- rhombohedral LaZnPO (R-3m, No. 166), temperature: 300, grain: 20: r2SCAN meta-GGA LTC in the direction of easiest heat flow at 300 K from the phonon Boltzmann equation at the r2SCAN level 10.16 W/mK, average LTC at 300 K excluding isotope scattering, from r2SCAN Boltzmann transport calculations 8.85 W/mK, four-phonon contribution to the total scattering rate of heat-carrying phonons at 300 K (BTE, r2SCAN) 6 %, mean free path above which phonons carry half of the heat at 300 K (Boltzmann transport, r²SCAN) 75.9 nm